DFT results

crystal & space group & system & theory & remark & result \\
\hline
Ca4Zn3Sn & R-3m & - & PBEsol & - & formation energy per atom -0.35 eV/atom \\
CoSn4(010) slab & Ccce & 23.0 Å thick & HSE06 & doubtful & mean density of states in a window of roughly ±0.2 eV centred on EF 0.287 states/eV per atom \\
InGa2AlAs4 & Pmm2 & silicon dopant on a gallium site (site 1 of 2), 1 in every 8 substituted & r2SCAN+rVV10 & doubtful & substitution energy 1.64 eV \\
La2AgAu & Pmn2_1 & - & PBEsol & - & calculated Eg 0.00 eV \\